B3LYP-D4/C-PCM with no outer waters gives aqueous [SnCl2(OH)4]²⁻ (octahedral, singlet) a r(Sn–Cl) of 2.573 Å, a minimum Sn–OH bond distance of 2.061 Å and a Sn–OH bond length (max) of 2.069 Å.